Computed values

perovskite KTaO3 with 6 Ta replaced by Nb in a supercell of 8 formula units, one quasi-random cell, stress-free, space group Cm, pseudocubic axes a ≤ b ≤ c, single domain at 0 K and fixed strain by PBEsol (remark: the same calculation in r2SCAN+rVV10 missed its lab check; functionals disagree over twofold along one direction; the cell is polar, so this may be a frozen ferroelectric's response; one mode may be slightly unstable; the soft mode is very sensitive to the pseudopotentials) → average static dielectric constant 69.7, static dielectric tensor component ε_aa 76.0, static permittivity ε_b 76.0, ε_c(0) 57.2
monoclinic Hf0.5Zr0.5O2 (P21/c) alloyed with Al and P at 6.25% and 6.25% of the metal sites, respectively, fully relaxed Hf14Zr14Al2P2O64 supercell, one special quasi-random structure by r2SCAN+rVV10 (remark: a more distorted form of the stress-free monoclinic phase is lower) → mean static relative permittivity at constant strain 17.5, smallest principal value of ε_r^S (static) 15.0, median principal value of the static relative permittivity tensor, constant strain 17.4, ε_max^S (static, largest principal value) 20.1
perovskite BaTiO3:La,Al (4 La_Ba + 4 Al_Ti per 8 f.u.), single SQS cell, no applied stress, space group Cc, pseudocubic a ≤ b ≤ c, one domain, 0 K, clamped lattice by r2SCAN+rVV10 with PBEsol's Born charges and ε∞ (remark: this method missed its lab check) → average static dielectric constant 62.7, static dielectric tensor component ε_aa 53.6, static permittivity ε_b 53.6, ε_c(0) 80.9
polar orthorhombic (Pca21) Hf0.5Zr0.5O2 with Al on 9.38% of the cation sites and V on 9.38% of the cation sites, stress-free, one quasi-random Hf13Zr13Al3V3O64 cell by r2SCAN+rVV10 (remark: linear only in small fields) → mean static relative permittivity at constant strain 42.3, long-axis (a) static dielectric constant, strain-clamped 45.5, clamped static relative permittivity along b 33.0, static k value along the polar c axis at fixed strain 48.5
monoclinic P21/c HfO2 with 1.56% anion-site C doping and 1.56% of O sites vacant for charge compensation, fully relaxed Hf32CO62 supercell by r2SCAN → mean static relative permittivity at constant strain 17.7, smallest principal value of ε_r^S (static) 15.0, median principal value of the static relative permittivity tensor, constant strain 18.4, ε_max^S (static, largest principal value) 19.5
rock-salt CaO supercell with 8 of its 16 Ca atoms replaced by Be, single SQS realization, relaxed to zero stress then held at constant strain, P1 symmetry, a ≤ b ≤ c in the pseudocubic frame, monodomain state at 0 K by PBEsol (remark: the same calculation in r2SCAN+rVV10 missed its lab check; the rock-salt cell is probably only metastable; the rock-salt cell is partly reconstructed) → average static dielectric constant 10.7, static dielectric tensor component ε_aa 9.23, static permittivity ε_b 10.4, ε_c(0) 12.5
polar Pca2₁ phase of HfO2 with 3.12 cat.% La and 3.12 cat.% P, fully relaxed Hf30LaPO64 supercell, one special quasi-random structure by LDA → mean static relative permittivity at constant strain 22.3, long-axis (a) static dielectric constant, strain-clamped 19.5, clamped static relative permittivity along b 24.5, static k value along the polar c axis at fixed strain 22.8
Sr-doped, O-deficient Pca2_1 ZrO2 with Sr on 3.12% of cation sites and O vacancies on 1.56% (charge-compensating) plus 1.56% (uncompensated) of the O sites, fully relaxed Zr31SrO62 supercell, one special quasi-random structure by LDA (remark: not checked against measurements) → mean static relative permittivity at constant strain 25.3, mean optical dielectric constant 5.66, long-axis (a) static dielectric constant, strain-clamped 21.6, clamped static relative permittivity along b 26.5, static k value along the polar c axis at fixed strain 27.8
HfO2 in the tetragonal P42/nmc structure with Eu replacing 18.8% of the cations, charge-balanced by vacancies on 4.69% of the O sites, fully relaxed Hf26Eu6O61 supercell, one special quasi-random structure by HSE06 (remark: the same calculation in r2SCAN+rVV10 missed its lab check; the tetragonal cell is distorted, and is tetragonal only on average; nearer to cubic than to tetragonal) → mean static relative permittivity at constant strain 25.4, smallest principal value of ε_r^S (static) 22.6, median principal value of the static relative permittivity tensor, constant strain 25.0, ε_max^S (static, largest principal value) 28.6
perovskite BaZrO3 with 1 Al for Zr and 1 Ta for Zr in 8 formula units, lowest arrangement found, stress-free, space group Pm-3m, pseudocubic axes a ≤ b ≤ c, single domain at 0 K and fixed strain by r2SCAN+rVV10 with PBEsol's Born charges and ε∞ (remark: this method missed its lab check) → average static dielectric constant 49.2, static dielectric tensor component ε_aa 49.2, static permittivity ε_b 49.2, ε_c(0) 49.2
perovskite SrZrO3 with 1 Al for Zr and 1 Nb for Zr in 8 formula units, lowest arrangement found, stress-free, space group P-1, pseudocubic axes a ≤ b ≤ c, single domain at 0 K and fixed strain by r2SCAN+rVV10 with PBEsol's Born charges and ε∞ (remark: this method missed its lab check) → average static dielectric constant 47.4, static dielectric tensor component ε_aa 43.0, static permittivity ε_b 47.7, ε_c(0) 51.5
polar Pca2₁ phase of Hf0.5Zr0.5O2 with 9.38 cat.% Sc and 9.38 cat.% V, fully relaxed Hf13Zr13Sc3V3O64 supercell, one special quasi-random structure by HSE06 → mean static relative permittivity at constant strain 28.4, long-axis (a) static dielectric constant, strain-clamped 24.1, clamped static relative permittivity along b 29.8, static k value along the polar c axis at fixed strain 31.2